Computed values

φ-AgIn2 [I4/mcm, #140], geometry optimized at the r²SCAN level
functional: r2SCAN + SOC + Boltzmann transport with a constant mean free path
remark: the same calculation in r2SCAN missed its lab check; the mean Hall coefficient's sign depends on the scattering that is assumed
normal Hall coefficient at 295 K (low field along a, negative for n-type conduction): 0.656 ×10⁻¹⁰ m³/C
normal Hall coefficient at 295 K in a weak magnetic field parallel to c (negative for n-type conduction): -0.529 ×10⁻¹⁰ m³/C
295 K ordinary Hall coeff. (low field, avg. over directions, − for electrons, + for holes): 0.261 ×10⁻¹⁰ m³/C

ScPtGa [Pnma, #62], r2SCAN-relaxed structure, b < a < c
functional: r2SCAN + Boltzmann transport with a constant relaxation time
remark: this method missed its lab check on Hall coefficients for a constant mean free path; a component's sign depends on the scattering that is assumed; so anisotropic that a polycrystal's value can lie far from the mean
normal Hall coefficient at 295 K (low field along a, negative for n-type conduction): 5.48 ×10⁻¹⁰ m³/C
weak-field ordinary Hall coefficient at 295 K with the magnetic field along the b axis: 1.84 ×10⁻¹⁰ m³/C
normal Hall coefficient at 295 K in a weak magnetic field parallel to c (negative for n-type conduction): 1.08 ×10⁻¹⁰ m³/C
295 K ordinary Hall coeff. (low field, avg. over directions, − for electrons, + for holes): 2.80 ×10⁻¹⁰ m³/C

C15 YIr2, geometry optimized at the r²SCAN level
functional: LAK + Boltzmann transport with a constant mean free path
remark: the same calculation in r2SCAN missed its lab check; the mean Hall coefficient's sign depends on the scattering that is assumed
ordinary R_H at 295 K (low-field limit, negative if electron-like): 6.62 ×10⁻¹⁰ m³/C

Ba2MgIr4Ge4 [Cmcm, #63], r2SCAN-relaxed structure, b < a < c
functional: r2SCAN + Boltzmann transport with a constant mean free path
remark: this method missed its lab check; a component's sign depends on the scattering that is assumed; so anisotropic that a polycrystal's value can lie far from the mean
normal Hall coefficient at 295 K (low field along a, negative for n-type conduction): 8.68 ×10⁻¹⁰ m³/C
weak-field ordinary Hall coefficient at 295 K with the magnetic field along the b axis: 7.83 ×10⁻¹⁰ m³/C
normal Hall coefficient at 295 K in a weak magnetic field parallel to c (negative for n-type conduction): 11.7 ×10⁻¹⁰ m³/C
295 K ordinary Hall coeff. (low field, avg. over directions, − for electrons, + for holes): 9.40 ×10⁻¹⁰ m³/C

PdSn4 [Ccce, #68], geometry optimized at the r²SCAN level, axis convention c < a < b
functional: r2SCAN + Boltzmann transport with a constant relaxation time
remark: this method missed its lab check on Hall coefficients for a constant mean free path; the mean Hall coefficient's sign depends on the scattering that is assumed
normal Hall coefficient at 295 K (low field along a, negative for n-type conduction): 1.35 ×10⁻¹⁰ m³/C
weak-field ordinary Hall coefficient at 295 K with the magnetic field along the b axis: 1.32 ×10⁻¹⁰ m³/C
normal Hall coefficient at 295 K in a weak magnetic field parallel to c (negative for n-type conduction): 1.99 ×10⁻¹⁰ m³/C
295 K ordinary Hall coeff. (low field, avg. over directions, − for electrons, + for holes): 1.55 ×10⁻¹⁰ m³/C

YNiSn [Pnma, #62], r2SCAN-relaxed structure, b < a < c
functional: LAK + Boltzmann transport with a constant relaxation time
remark: the same calculation in r2SCAN missed its lab check on Hall coefficients for a constant mean free path; so anisotropic that a polycrystal's value can lie far from the mean
normal Hall coefficient at 295 K (low field along a, negative for n-type conduction): 7.41 ×10⁻¹⁰ m³/C
weak-field ordinary Hall coefficient at 295 K with the magnetic field along the b axis: -0.422 ×10⁻¹⁰ m³/C
normal Hall coefficient at 295 K in a weak magnetic field parallel to c (negative for n-type conduction): 3.89 ×10⁻¹⁰ m³/C
295 K ordinary Hall coeff. (low field, avg. over directions, − for electrons, + for holes): 3.62 ×10⁻¹⁰ m³/C

B2 YAg, geometry optimized at the r²SCAN level
functional: r2SCAN + SOC + Boltzmann transport with a constant relaxation time
remark: the same calculation in r2SCAN missed its lab check on Hall coefficients for a constant mean free path
ordinary R_H at 295 K (low-field limit, negative if electron-like): 0.968 ×10⁻¹⁰ m³/C

Li2CuSn [F-43m, #216], geometry optimized at the r²SCAN level
functional: LAK + Boltzmann transport with a constant mean free path
remark: the same calculation in r2SCAN missed its lab check
ordinary R_H at 295 K (low-field limit, negative if electron-like): 2.19 ×10⁻¹⁰ m³/C

Ti4P3 [I-43d, #220], geometry optimized at the r²SCAN level
functional: LAK + Boltzmann transport with a constant mean free path
remark: the same calculation in r2SCAN missed its lab check
ordinary R_H at 295 K (low-field limit, negative if electron-like): -3.39 ×10⁻¹⁰ m³/C

Ni4B3 [C2/c, #15], r2SCAN-relaxed structure, b < a < c
functional: PBEsol + Boltzmann transport with a constant mean free path
remark: the same calculation in r2SCAN missed its lab check; a component's sign depends on the scattering that is assumed
295 K ordinary Hall coeff. (low field, avg. over directions, − for electrons, + for holes): 1.17 ×10⁻¹⁰ m³/C

ThCr2Si2-type SrCo2Si2 [I4/mmm, #139], geometry optimized at the r²SCAN level
functional: r2SCAN + SOC + Boltzmann transport with a constant mean free path
remark: the same calculation in r2SCAN missed its lab check; the mean Hall coefficient's sign depends on the scattering that is assumed
normal Hall coefficient at 295 K (low field along a, negative for n-type conduction): 3.18 ×10⁻¹⁰ m³/C
normal Hall coefficient at 295 K in a weak magnetic field parallel to c (negative for n-type conduction): -7.99 ×10⁻¹⁰ m³/C
295 K ordinary Hall coeff. (low field, avg. over directions, − for electrons, + for holes): -0.543 ×10⁻¹⁰ m³/C

NbNiB2 [Pnma, #62], r2SCAN-relaxed structure, b < a < c
functional: LAK + Boltzmann transport with a constant mean free path
remark: the same calculation in r2SCAN missed its lab check; so anisotropic that a polycrystal's value can lie far from the mean
normal Hall coefficient at 295 K (low field along a, negative for n-type conduction): -11.9 ×10⁻¹⁰ m³/C
weak-field ordinary Hall coefficient at 295 K with the magnetic field along the b axis: 4.37 ×10⁻¹⁰ m³/C
normal Hall coefficient at 295 K in a weak magnetic field parallel to c (negative for n-type conduction): 0.627 ×10⁻¹⁰ m³/C
295 K ordinary Hall coeff. (low field, avg. over directions, − for electrons, + for holes): -2.29 ×10⁻¹⁰ m³/C